Calculated properties

r²SCAN predicts that Bi2OSe2 [Ibam] has an energy of formation of -0.64 eV/atom.
r²SCAN gives VMoAs4 [Cm] a Curie temperature of 96 K, a mean field temperature of 137 K, a Curie Weiss temperature of 137 K and a magnon bandwidth of 159 meV.
r²SCAN predicts that YCoNi [P-6m2] has a permittivity at 633 nm (ε1) of 0.47 and a permittivity at 633 nm (ε2) of 28.
r2SCAN+U+rVV10 shifted to the HSE06 gap predicts that C2H6FeO6 [P2_1/c] has a refractive index at long wavelengths of 1.58, an electronic permittivity of 2.50, a refractive index at 589 nm of 1.60, a birefringence at long wavelengths of 0.089, a birefringence at 589 nm of 0.097 and a Abbe number of 44.
r2SCAN+U gives BaSr2Cr2O8 [C2] an effective density of valence states at 300 K of 3.2e+20 per cm³, a distance to the next valence band of its spin of 0.10 eV and a distance to the valence top of the other spin of 2.35 eV.
r2SCAN+rVV10 predicts that LaCmCl6 [P-6] has an energy above hull of 4 meV/atom, a cohesive energy of 4.78 eV/atom, a density of 4.88 g/cm³, a net moment of 0.00 μB per formula unit and a formation energy with spin-orbit coupling of -2.734 eV/atom.
r²SCAN predicts that LiCm(CO3)2 [C2/c] has a site moments (Cm) of 6.54 μB.
r²SCAN gives Au2Al [Pnma] an elastic constant (C44) of 41.5 GPa, an elastic constant (C55) of 45.8 GPa and an elastic constant (C66) of 26.8 GPa.
r2SCAN+rVV10 predicts that Ag5PTe6 [C2/m] has a unscreened plasma energy of free electrons of 4.09 eV, a least unscreened plasma energy over polarisations of 3.88 eV, a lowest plasmon of 15.17 eV, a plasmonic quality −ε1/ε2 at 633 nm of 0.10, a sunlight absorbed by an opaque piece of 36 % and a daylight through a 10 nm film of 25 %.
r2SCAN shifted to the HSE06 gap + spin-orbit coupling predicts that Rb2CeUO6 [Fm-3m] has a refractive index at long wavelengths of 2.09, an electronic permittivity of 4.35, a refractive index at 589 nm of 2.17, a Abbe number of 17, an onset of direct absorption at 1 per μm of 3.61 eV and a calculated onset above band gap of 0.46 eV.
r²SCAN gives AgTiF5 [C2/c] a field gradient Vzz (Ag) of 4.41 ×10²¹ V/m², a field gradient's asymmetry (Ag) of 0.92, a field gradient Vzz (Ti) of 8.21 ×10²¹ V/m², a field gradient's asymmetry (Ti) of 0.35, a quadrupole coupling size (Ti) of 49.0 MHz and a highest NQR line (Ti) of 10.4 MHz.
r²SCAN predicts that Rb2MgMnH6 [P-3m1] has an energy above hull of 8 meV/atom, a cohesive energy of 2.30 eV/atom and a density of 2.75 g/cm³.
r²SCAN predicts that Er5Rh4Ge10 [P4/mbm] has a nearest neighbours (Rh–Ge) of 2.42 Å, a nearest neighbours (Ge–Ge) of 2.44 Å and a nearest neighbours (Er–Ge) of 2.89 Å.
r2SCAN+rVV10 predicts that AuSn5Te4 [I4/mmm] has a band centre from the Fermi level (filled shells, Te 5s) of -11.67 eV, an electrons per atom (filled shells, Te 5p) of 4.2 and a band centre from the Fermi level (filled shells, Te 5p) of -3.28 eV.
r²SCAN predicts that MoFe14Al [Cmmm] has a site moments (Mo) of -0.64 μB and a site moments (Al) of -0.12 μB.
r2SCAN+rVV10 predicts that C13H14F2N6O2 [P-1] has a volume of 9.4 Å³/atom.